First-principles data

A15 Mo3Ge(211) in #223; DFT-r2SCAN; surface energy 2.55 J/m2
MgCd2O3 in Cmcm; DD-r2SCANH with spin-orbit coupling; computed energy gap 2.51 eV
orthorhombic CoCuCa2N2 in #47; DFT-r2SCAN; formation energy -0.68 eV/atom
Ba2RhZn in P63/mmc; vdW-DF3-opt2; average volume per atom 35.2 A^3/atom
wurtzite-derived Mg2SbN3 in #36, gap: HSE06, wavelength: 775, thickness: 500; r2SCAN with independent particles and HSE06's gap, where absorption reaches 1 per μm; photon energy at which the absorption coefficient reaches 1 μm⁻¹ 2.81 eV
MgHg3Se4 in P-43m, temperature: 300; Boltzmann equation in the hybrid HSE06; mean frequency-normalised phonon linewidth at 300 K from HSE06 Boltzmann transport 8.60 %
monoclinic TiSe2O6 in #14; DFT-HSE06; computed direct band gap 4.03 eV
monoclinic Ti5Mn3Li4O16 in #8; r2SCAN+U; bulk modulus 136 GPa